Calculated properties

We ran PBEsol on the (112) facet of orthorhombic Nb1 Si2 Ta3 (space group Cmmm, No. 65) and found that its work function is 4.24 eV.